| crystal | space group | theory | result |
|---|---|---|---|
| KBa4Sb3O | I4/mcm | r2SCAN+rVV10 | rms displacement at 298 K (O, c) 0.108 Å; rms displacement at 298 K (O, perpendicular to c) 0.125 Å |
| V₂CrCsO₇ | P2/c | r2SCAN+U | rms displacement at 298 K (Cs, a) 0.137 Å; rms displacement at 298 K (Cs, b) 0.115 Å; rms displacement at 298 K (Cs, c) 0.105 Å; rms displacement at 298 K (Cr, a) 0.080 Å; rms displacement at 298 K (Cr, b) 0.059 Å; rms displacement at 298 K (Cr, c) 0.061 Å |